DFT results

[LAK ΔSCF on r²SCAN geometries] orthorhombic Hf0.5Zr0.5O2 between TiN(111) electrodes, Zr atom (bonded to 5 O at 2.08 to 2.72 Å and 3 Ti at 2.96 to 3.48 Å; 2.7 Å into the orthorhombic Hf0.5Zr0.5O2 from the electrode's outer plane that the polarization points towards) in a stack (remark: atoms' shifts narrowly missed their lab check; one small model of the interface; the stack's own moments are left out; a final state screened by an electron from the metal, up to 1 eV under the poorly screened one; the oxide's binding energies are probably too high): Zr 3d BE shift vs. ZrF4(g) (solid from EF, gas from E_vac) = -10.14 eV
[LAK ΔSCF on r²SCAN geometries] monoclinic ZrO2(010) between TiN(001) electrodes with 5.5 more O per nm², Zr atom (bonded to 6 O at 2.00 to 2.46 Å and 1 Cl at 2.47 Å; bonded to the added Cl; 3.4 Å into the monoclinic ZrO2(010) from the electrode's outer plane) at Cl on O's site (2.1 Å into the monoclinic ZrO2(010) from the electrode's outer plane) in a stack (remark: atoms' shifts narrowly missed their lab check; one small model of the interface; a final state screened by an electron from the metal, up to 1 eV under the poorly screened one; the oxide's binding energies are probably too high): Zr 3d BE shift vs. ZrF4(g) (solid from EF, gas from E_vac) = -8.92 eV